Computed values

Crystal, Theory, Remark, Formation energy w.r.t. CH4(g) + H2(g) [eV]
CHCHCHC* on Al/Cu-terminated θ-CuAl2(101), RPBE//rev-vdW-DF2, the same calculation in rev-vdW-DF2 missed its lab check, 6.73